Computed values

MoOCl4* → MoCl4* + O* on Mo(110) already carrying 5.3 × 10¹⁴ CO/cm² (1.12 nm² cell) was studied in optB88-vdW//rev-vdW-DF2 (remark: the same calculation in rev-vdW-DF2 missed its lab check on clean surfaces' barriers; a pose with a barely broken bond is lower; an adsorbed state may be short-lived; it may split as it lands; the saddle has no imaginary mode on a rigid slab; the layer rearranges into a higher form than its reference, and a lower one may exist; further bonds break past the saddle; the top lies below the separated reactants or products), where its Ea from the adsorbed reactant equals -0.05 eV.
A free-standing (010) nanofilm (thickness 0.46 nm) of orthorhombic rhodium monosilicide (#62) (3 atomic layers, 300 K, current along [001]) was studied in PBEsol on rescaled r2SCAN geometries (remark: not checked against measurements; functionals differ widely on its moments), where its ballistic conductance per unit width equals 3.77 G₀/nm, its Sharvin conductance per unit cross section GSh/A equals 0.632 ×10¹⁵ S/m², its per-area ballistic conductance ratio (G/A)/(G/A)_bulk equals 2.63 and its conductivity ratio σ/σ_bulk assuming equal, constant relaxation times equals 2.53.
Within r2SCAN + spin-orbit coupling + a Boltzmann size-effect model, orthorhombic Rh3Li (#44) (averaged over orientations, single crystal with fully diffuse surfaces) (remark: not checked against measurements; its bulk resistivity comes from a calculation that missed its lab check) is found to have a 295 K resistivity of a square nanowire, 5 nm × 5 nm cross-section of 29.0 micro-ohm cm, a 295 K resistivity of a square nanowire, 10 nm × 10 nm cross-section of 21.0 micro-ohm cm, a 295 K resistivity of a square nanowire, 20 nm × 20 nm cross-section of 17.0 micro-ohm cm and a 295 K resistivity of a square nanowire, 50 nm × 50 nm cross-section of 14.7 micro-ohm cm.
orthorhombic palladium monosilicide (#62) (MnP-type structure, axes b < a < c, in tension along [001], other stresses relaxed) was studied in DFT-r2SCAN, where its true tensile stress at 1% strain equals 1.34 GPa, its true tensile stress at 2.5% strain equals 3.22 GPa, its true tensile stress at 5% strain equals 5.53 GPa, its true tensile stress at 7.5% strain equals 8.22 GPa, its true tensile stress at 10% strain equals 10.2 GPa and its true tensile stress at 12.5% strain equals 11.5 GPa.
O at the Σ9 (221)[1-10] symmetric tilt grain boundary in fcc Ir (substituting for Ir, 1.13 solute atoms per nm²) was studied in LAK + Landauer transport (remark: the same calculation in r2SCAN missed its lab check on pure metals' clean boundaries; may not be converged), where its impurity-induced excess boundary resistance (resistance × area) equals 0.057 fΩ m², its specific resistance equals 0.731 fΩ m², its ⟨R⟩, average electron reflection probability equals 58.4 % and its area-normalised Landauer conductance, G/A equals 0.7992 ×10¹⁵ S/m².
An O atom (bonded to 2 In and 2 Zn; 2.45 Å from the defect) at an O vacancy (charge +2; the missing O was bonded to 1 In and 3 Zn; nearest metals Zn at 2.2 Å, In at 2.3 Å, Zn at 2.3 Å, Zn at 2.5 Å and Zn at 3.3 Å) in amorphous In-Zn oxide (In:Zn = 1:5) was studied in DFT-r2SCAN (remark: not checked against measurements; a learned potential made the glass; without the cell's charged background, about 0.2 eV higher per unit of positive charge; with the core hole its sign may differ), where its initial-state contribution to the O 1s binding energy shift from the average over O atoms in the defect-free film equals 0.08 eV and its O 1s BE shift (initial state only, same atom, defective minus pristine) equals 0.31 eV.
The aluminum–carbon complex (Al_B–C_B) in hexagonal boron nitride (at the measured lattice, charge 0, spin 1/2, about C1 symmetry, nucleus: Al with 4 N at 1.75 to 2.09 Å, part of the defect, 2.72 Å from the atom with the most spin) was studied in r2SCAN on HSE06 geometries (remark: the isotropic part lacks core polarization), where its a_iso(²⁷Al) equals 25.3 MHz and its ²⁷Al dipolar hyperfine coupling b (A∥ = a_iso + 2b) equals 2.62 MHz.
A Zn atom (with a share of the trapped electrons; neighbours O at 1.92, 2.08 and 2.21 Å; nearest metal Ga at 2.47 Å; 2.64 Å from the defect) at interstitial H (charge -1; as a hydroxyl; nearest metals Ga at 2.3 Å, Zn at 2.6 Å, In at 2.7 Å, Ga at 2.8 Å and In at 2.8 Å) in In-Ga-Zn oxide (amorphous, 3:1:2 metal atomic ratio) was studied in DFT-r2SCAN (remark: such values missed their lab check; a learned potential made the glass; it may ionize in a larger cell; metals trap two of the electrons, and in HSE06 such forms are almost never as stable as charge +1), where its QCC C_Q for Zn-67 equals 27.9 MHz and its asymmetry parameter η of the electric field gradient tensor equals 0.76.
Within r2SCAN+rVV10, a gain peak (mostly the rock of CH3 bonded to O) in the infrared difference spectrum (after less before, reacting groups only, field normal to the surface, 20 cm-1 line width) of the step O-H* + Si(nPr)(OMe)3 → O-Si(OMe)3* + C3H8 on α-cristobalite SiO2(101) with 4.9 single silanols per nm² (1.6 nm² cell) (remark: such values missed their lab check in r2SCAN+rVV10; the product may have lower forms) is found to have a harmonic frequency ω of 1207 cm⁻¹.
Within LC-ωPBE-D3(BJ)/SMD//B3LYP-D4, the breaking by F⁻ in the presence of NH4⁺, in water, of the Si-Si bond of an edge Si(OH)2-Si on a ten-atom silicon cage capped with H (a (100)-face cluster model of silicon) (3 further explicit waters, etchant at 1 mol/L, its parts already together, associative path) (remark: this method missed its lab check) is found to have a ΔGPC relative to isolated reactants (T = 25 °C) of -47.2 kJ mol⁻¹.
Within DFT-HSE06, Si_2O≡Si dangling bond near the Si(001)/SiO2 interface (1.2 Å into the Si from interface 1, total charge +1, reaction: Si-H + H in a bond of the channel → bare Si + H2) (remark: one path at one site in one model; the reactants have a lower arrangement; this method missed its lab check) is found to have an E_rel of the initial state (ref. neutral DB alone, H2(g) and one hole at the Si VB edge) of -0.71 eV.
Within rev-vdW-DF2//r2SCAN+rVV10, the removal of one surface atom as GeO(g) on O adsorbed at 21.7 per nm² on H-terminated Ge(111) (one H on each top Ge) (1.25 nm² cell) (remark: not checked against measurements; a rebuilt layer, which a real surface needn't reach; an upper bound) is found to have a removal energy at the easiest site found, with any ligands taken from the surface of 3.33 eV.
Within DFT-r2SCAN, one boron atom introduced into the amorphous Ti35Si22N43 structure (in one cell, at the highest saddle of the easiest endless path, with nearby atoms Si 1.89, Si 2.00, Ti 2.08, Si 2.12 Å away) (remark: a learned potential made the glass) is found to have a B net atomic charge (Bader partitioning) of -1.80 e, an estimated boron partial volume v_B of 7.0 Å^3, a change in supercell magnetic moment upon B insertion of -0.25 Bohr magnetons and a maximum host-atom displacement (Si atom) of 0.50 angstrom.
Within optB86b-vdW on r2SCAN geometries, vacancy-mediated migration of silicon in cubic rhodium aluminide (#221) (starting from Si on Rh's site and a vacancy of Rh, whose lowest pair has Si moved to Al's site) (remark: not checked against measurements; a lower resting form in this method isn't counted; the host rearranges differently round the pair and the lone vacancy) is found to have an impurity–vacancy binding energy (positive if attractive) of 0.02 eV.
Within ωB97M-V//ωB97X-D3(BJ), an intermediate in the gas-phase formation of Ti(CH3)F3 and Ga(CH3)2F from TiF4 and Ga(CH3)3 via ligand exchange (singlet, with both the old and the new bonds) (remark: not checked against measurements) is found to have an enthalpy relative to the separated reactants at 298 K of -0.6 kJ mol⁻¹.
Within DD-PBE0 on HSE06 geometries, the fluorine–titanium complex (F_O–Ti_Hf) in m-hafnium(IV) oxide (charge -1, spin 1, on the O site with 3 Hf at a mean 2.08 Å, about C1 symmetry, nucleus: Ti with 6 O at 2.13 to 2.34 Å and 1 F at 2.22 Å, part of the defect and with the most spin) is found to have a spin density integrated over the atom's Voronoi cell of 1.638 electrons.